Crystal & Case & Functional & Remark & ¹⁷O Fermi contact term [MHz] & ¹⁷O hyperfine principal value (smallest in magnitude) [MHz] & Intermediate-magnitude principal value of the ¹⁷O hyperfine tensor [MHz] & Principal value of A(¹⁷O) with the largest magnitude [MHz] \\
\hline
amorphous InGaZnO$_{4}$ & O atom (neighbours Ga at 1.81 Å (which has 4 O), Zn at 1.92 Å (4 O), Zn at 2.04 Å (5 O); 2.57 Å from the defect) at interstitial H (charge 0; as H on metal; nearest metals Zn at 1.7 Å, In at 2.2 Å, Ga at 2.7 Å, Ga at 3.1 Å and Ga at 3.2 Å) & r2SCAN meta-GGA & a learned potential made the glass; the structure isn't a minimum in HSE06; this form is never the stable one in HSE06 & -15.4 & 7.6 & 7.8 & -61.7 \\